Computed values

Compound & Symmetry & System & Method & Isotropic ¹³C hyperfine coupling constant [MHz] & b(¹³C) (where A∥ = a + 2b) [MHz] & net unpaired spin inside the atomic Voronoi polyhedron [electrons] \\
\hline
C & Fd-3m & Ge on C's site next to a vacancy of C, charge -1, spin 1/2, about C2h symmetry, nucleus: C with 4 C at 1.52 to 1.56 Å, 1.52 Å from the atom with the most spin, mean of 4 alike & DD-PBE0 on HSE06 geometries & -6.66 & 1.56 & 0.006 \\
4H-CSi & P6_3mc, no. 186 & Ir on the Si site (Ir_Si), 4H polytype, charge -2, spin 3/2, on the hexagonal site of Si, about C3v symmetry, nucleus: C with 4 Si at 1.86 to 1.91 Å, 4.77 Å from the atom with the most spin, mean of 6 alike & DD-PBE0 on HSE06 geometries & 8.29 & 0.84 & 0.023 \\